Calculated properties

- MnSr4N4 [No. 2]: r2SCAN hole mass (at 6° from [1−10]) 1.4 m_e, hole mass (at 5° from [110]) 2.4 m_e, hole mass (at 5° from the normal to the ab plane) 8.2 m_e
- Ba2ThMg2Bi4 [C2/m]: r2SCAN+rVV10 hole mass (along c) 0.15 m_e, hole mass (along b) 0.49 m_e, hole mass (normal to the bc plane) 2.1 m_e
- TiAg2Rb2Se4 [No. 21]: r2SCAN+rVV10 hole mass (along a) 0.48 m_e, hole mass (along c) 0.55 m_e, hole mass (along b) 39 m_e
- PuTl2Li2Se4 [No. 12]: r2SCAN+rVV10 hole mass (at 20° from [101]) 0.59 m_e, hole mass (along b) 0.89 m_e, hole mass (at 19° from [10−1]) 3.6 m_e
- FeF2 [Pbcn]: r2SCAN+U hole mass (along c) 14 m_e, hole mass (along a) 26 m_e
- C30H32N6NiO4P2S4 [No. 2]: r2SCAN+rVV10 hole mass (along a) 4.8 m_e
- Bi2WO10Te2 [No. 15]: r2SCAN+rVV10 hole mass (at 11° from a) 1.3 m_e, hole mass (at 11° from the normal to the ab plane) 1.9 m_e, hole mass (along b) 3.6 m_e
- Mg2CrO2(BO3) [Pbam]: r2SCAN+U hole mass (along c) 1.8 m_e
- Sn3S2Br2 [No. 12]: r2SCAN+rVV10 hole mass (at 30° from the normal to the ab plane) 0.19 m_e, hole mass (along b) 0.82 m_e, hole mass (at 12° from [10−1]) 1.1 m_e
- Tl4Sb2O5 [No. 8]: r2SCAN hole mass (at 8° from a) 1.1 m_e, hole mass (along b) 3.0 m_e, hole mass (at 8° from the normal to the ab plane) 7.4 m_e
- NdCeO2Cl2 [No. 99]: r2SCAN+U hole mass (in the ab plane) 19 m_e
- NpGaAcO6 [No. 149]: r2SCAN hole mass (along c) 17 m_e
- NbCoSrO5 [No. 15]: r2SCAN+U hole mass (at 3° from the normal to the bc plane) 2.7 m_e, hole mass (along b) 13 m_e, hole mass (at 3° from c) 14 m_e
- rhodium triiodide [No. 12]: r2SCAN+rVV10 hole mass (at 14° from [101]) 2.4 m_e, hole mass (at 14° from [10−1]) 4.1 m_e, hole mass (along b) 4.2 m_e
- GaZnKF6 [No. 74]: r2SCAN hole mass (along a) 1.1 m_e, hole mass (along c) 5.0 m_e, hole mass (along b) 6.5 m_e
- Pb8InRb5 [No. 166]: r2SCAN hole mass (in the ab plane) 0.14 m_e, hole mass (along c) 7.7 m_e
- Cd2MgCs2Te4 [No. 12]: r2SCAN+rVV10 hole mass (at 17° from c) 0.43 m_e, hole mass (at 17° from the normal to the bc plane) 1.5 m_e, hole mass (along b) 8.1 m_e
- Al2CaSr2P4 [No. 12]: r2SCAN hole mass (at 9° from the normal to the ab plane) 0.37 m_e, hole mass (along b) 0.96 m_e, hole mass (at 9° from a) 1.1 m_e
- magnesium sulphite [No. 14]: r2SCAN hole mass (at 2° from the normal to the ab plane) 1.8 m_e, hole mass (at 2° from a) 5.1 m_e, hole mass (along b) 30 m_e
- SnCdCu2Se2S2 [No. 42]: r2SCAN hole mass (along b) 0.76 m_e, hole mass (along c) 1.1 m_e, hole mass (along a) 1.6 m_e
- InMnF5 [No. 15]: r2SCAN+U hole mass (along a) 3.3 m_e, hole mass (along b) 8.3 m_e
- NiFrI3 [No. 194]: r2SCAN+U+rVV10 hole mass (in the ab plane) 1.2 m_e, hole mass (along c) 1.6 m_e
- Mo2HoKO8 [No. 60]: r2SCAN hole mass (along c) 2.2 m_e, hole mass (along a) 2.8 m_e
- Sr6MnInB6O18 [No. 2]: r2SCAN+U hole mass (at 4° from c) 7.3 m_e, hole mass (at 9° from the normal to the bc plane) 29 m_e